r²SCAN+rVV10 predicts that orthorhombic Be7MgTe8 (Cmc2_1, no. 36) has a density of 4.87 g/cm³, an energy above competing phases of 31 meV/atom and a cohesive energy of 3.57 eV/atom.